CoCu$_{4}$, slab cut parallel to the (0001) plane, about 10 Å thick ({111} on the underlying cubic axes), with Fe for the outermost Cu by PBEsol+DMFT -> highest long-lived on-site d-electron moment in the paramagnetic (PM) phase 2.345 μ_B, max. d-shell μ$_{inst}$ 2.651 μ_B
rhombohedral LiCaCl$_{3}$ [R3c], neutral Ca monovacancy (V$_{Ca}$), 40-atom cell by LDA -> total spin magnetic moment of the cell 2 μ_B, maximum local spin moment 0.260 μ_B
Co4Ni5Pt [Amm2] by PET-OMat-S (machine-learned potential) -> Hill-averaged shear modulus G$_{H}$ 94.62 GPa, Hill-averaged Young's modulus 243.9 GPa, highest zone-center phonon frequency of the computed cell 265.9 cm-1, mixing energy relative to Co$_{2}$Pt$_{3}$ and Co$_{2}$Ni$_{3}$ in the I4/mmm structure -5.305 meV per atom, Poisson's ratio ν$_{H}$ in the Hill approximation 0.289, longitudinal wave velocity of the polycrystalline aggregate 5.487 km/s
orthorhombic RbAgO$_{2}$ [Cmcm], substitutional N impurity at the O site (N$_{O}$), 1 in 16 by r²SCAN -> total spin magnetic moment of the cell 1 μ_B, maximum local spin moment 0.779 μ_B
trigonal GaAlBP$_{3}$ [P3m1], neutral B antisite on the Ga site (B$_{Ga}$), 54-atom cell, from the pure elements by WC (remark: doubtful: it includes the strain energy of another functional's geometry) -> formation enthalpy 0.27 eV
Rb3KZn2Sn2 [Pm] by PET-OMat-S (machine-learned potential) -> volume per atom 39.9 Å³ per atom
(101)-oriented rutile WO$_{2}$ surface, 9.4 Å film by PBEsol -> electronic density of states near the Fermi level (within about 0.2 eV) 0.190 states/eV per atom
(11$\bar{2}$0)-oriented rhombohedral RhCoPt$_{2}$ surface [R$\bar{3}$m], 5.4 Å film by PBEsol -> electronic density of states near the Fermi level (within about 0.2 eV) 1.658 states/eV per atom, spin polarisation near the Fermi level -15.99 %, maximum local spin moment 2.061 μ_B